{"formula": "Nb2O3", "sg": "C2/c", "xc": "HSE06", "calculated band gap [eV]": 0.00}
{"formula": "La₂AgAu", "sg": "R3̄m, no. 166", "xc": "HSE06", "calculated band gap [eV]": 0.00}
{"formula": "Mn₂C", "sg": "I4/mcm, no. 140", "xc": "r2SCAN", "total magnetic moment per atom [μB/atom]": 1.70}
{"formula": "MgHgTe2", "sg": "Pmn21", "xc": "HSE06", "calculated lowest direct bandgap [eV]": 1.318}